Simulation summary

Crystal & Symmetry & Functional & Result \\
\hline
GaAl3PNAs2 & Cm & HSE & max. Γ phonon freq. (computed cell) 545.4 cm-1; GaAl₃N₂As₂–GaAl₃P₂As₂ mixing energy (Cmm2 endmembers as reference) 26.63 meV/atom \\
rhombohedral As₂Cs₃Ga₃H₃Sb & R3, No. 146 & r²SCAN & max. Γ phonon freq. (computed cell) 1651 cm-1; CsGaSbH–CsGaAsH mixing energy (P3m1 endmembers as reference) 1.743 meV/atom \\
tetragonal Ag₂In₂TiZr & P4̄m2, No. 115 & HSE & max. Γ phonon freq. (computed cell) 210.8 cm-1; ZrAgIn–TiAgIn mixing energy (F4̄3m endmembers as reference) 10.71 meV/atom \\
chalcopyrite As₂GeMg & - & GGA-PBEsol & max. Γ phonon freq. (computed cell) 287.7 cm-1 \\